Simulation summary

r²SCAN+U run on BaCaWF7 (barium calcium tungsten fluoride) (P2_1/c, monoclinic) finished: main component Vzz of the EFG tensor at Ba = 5.89 ×10²¹ V/m², ηQ(Ba) = 0.79, magnitude of the Ba quadrupole coupling constant = 33.6 MHz, highest-frequency Ba NQR line = 18.5 MHz, main component Vzz of the EFG tensor at Ca = 1.58 ×10²¹ V/m², ηQ(Ca) = 0.69
r²SCAN run on Y2BaK7B15O30 (R32, rhombohedral) finished: B 2p electron count per atom (filled states) = 1.1, mean energy of the filled boron 2p states measured from the valence band edge = -4.50 eV, O 2p electron count per atom (filled states) = 5.0, mean energy of the filled oxygen 2p states measured from the valence band edge = -2.46 eV
r²SCAN+rVV10 run on CuNi2Se3 (P21/m) finished: Cu-3d N(EF) per eV per Cu atom = 0.32, Ni-3d N(EF) per eV per Ni atom = 0.81, Se-4p N(EF) per eV per Se atom = 0.61
r²SCAN run on Pd4Cu2Ag (R-3m) finished: shortest Pd–Cu bond length = 2.61 Å, smallest silver–silver separation d_min = 2.75 Å
r²SCAN run on Pt6Cu5In (P2/m) finished: reflectance at 450 nm = 55 %, reflectance at 550 nm = 56 %, reflectance at 633 nm = 60 %, reflectance at 650 nm = 61 %
r²SCAN+rVV10 run on SnCl4·3H2O (P2_1/c, monoclinic) finished: main component Vzz of the EFG tensor at Sn = -8.64 ×10²¹ V/m², ηQ(Sn) = 0.26
r²SCAN run on intermetallic Mg2NbPt9 (P4/mmm, tetragonal) finished: volume-normalised absorption cross-section of a small spherical particle in water over 400–700 nm = 9.7 μm²/μm³, volume-normalised absorption cross-section of a small spherical particle in water over 700–1350 nm = 3.2 μm²/μm³
r²SCAN with spin–orbit coupling run on C10H12F6O6 (P2_1/c, monoclinic) finished: VB spin splitting = 0.00 meV, spin-splitting parameter α of the valence band = 0.00 eV Å, SOC-induced conduction-band spin splitting = 0.00 meV, spin-splitting strength α in the conduction band = 0.00 eV Å
r²SCAN+U shifted to the HSE06 gap run on CsMnCrF6 (cesium manganese chromium fluoride) (P312, trigonal) finished: absorption threshold for vertical transitions at α = 1 μm⁻¹ = 5.07 eV, computed absorption threshold measured from the band-gap energy = 0.02 eV, absorption threshold for vertical transitions at α = 10 μm⁻¹ = 8.25 eV, absorption coefficient at 589 nm from direct transitions = 0.00 per μm, ideal solar conversion efficiency of a 0.5 micron thick PV cell without phonon-assisted absorption = 0.0 %
r²SCAN run on LaAu3Ga2 (C2/m) finished: unscreened Drude plasma frequency ħω_p = 4.05 eV, smallest eigenvalue of the unscreened plasma frequency tensor = 3.26 eV, position of the lowest plasmon resonance = 11.68 eV, plasmonic FOM (−Re ε/Im ε) at 633 nm = 0.58, solar absorptance of an opaque sample = 36 %, VLT (10 nm film) = 33 %
r²SCAN run on ordered LaSn2.5Ge0.5 (I4mm, tetragonal) finished: interband contribution to ε2 at 0.5 eV = 193, interband contribution to ε2 at 0.75 eV = 108, interband contribution to ε2 at 1 eV = 57, interband contribution to ε2 at 1.25 eV = 43, interband contribution to ε2 at 1.5 eV = 30, interband contribution to ε2 at 2 eV = 25
r²SCAN run on MgCuSb (magnesium copper antimonide) (P6_3/mmc, hexagonal) finished: shortest Cu–Sb bond length = 2.50 Å, shortest Mg–Cu bond length = 3.13 Å